Calculated properties

| formula | symmetry | case | functional | calculated smallest direct gap [eV] | expt. |
|---|---|---|---|---|---|
| cubic tungstic oxide | Pm-3m | -3% strain applied along the [110] axis | DFT-PBE | 1.452 | unstrained WO3 (P21/c): smallest direct gap 3.5 eV (direct optical gap, photoelectrochemical) |